Simulation summary

Calculations on ZrVO4 [P2/c] (bands: r2scan, kelvin: 600) with r2SCAN+DMFT on the frontier bands at 600 K yield an instantaneous local magnetic moment along one axis from DMFT on the frontier bands of 1 μ_B.